Computed values

When the reaction Al(CH3)2Cl* → Al(CH3)Cl* + CH3* on Mo(321) is calculated with optB88-vdW//rev-vdW-DF2 (remark: this method puts whole depositions too far uphill), the ΔE_rxn (species adsorbed separately) is -0.50 eV.
When the elementary step COH* + * → CO* + H* on Co(0001) is calculated with r²SCAN+rVV10//rev-vdW-DF2 (remark: not checked against measurements), the ΔE_rxn (species adsorbed separately) is -1.07 eV.
We ran DFT-PBEsol on the band of the twist of SiH2 bonded to Ge and Si (mixed with the wag of SiH2 bonded to Ge and Si; one mode per cell) at the reacting site after the step Si2H6(g) → Si2H5* + H* (at the two atoms of one dimer (bare Si and bare Ge)) on clean Si(001)-2×1 (2.4 nm² cell) (remark: not checked against measurements; the product may have lower forms; rough, from few k-points) and found that its per-cell infrared absorption intensity summed over x and y in the surface plane is 140 km/mol.
When sulfur at a Σ7 (321)[-111] symmetrical tilt grain boundary in face-centered cubic iridium (dopant on Ir site, 1.21 dopant atoms/nm²) is calculated with r²SCAN + Landauer transport (remark: this method missed its lab check on pure metals' clean boundaries; may not be converged), the solute-induced increase in specific grain boundary resistance is 0.010 fΩ m², the specific resistance is 0.765 fΩ m², the ⟨R⟩, average electron reflection probability is 60.5 % and the Landauer–Büttiker conductance per unit area is 0.7907 ×10¹⁵ S/m².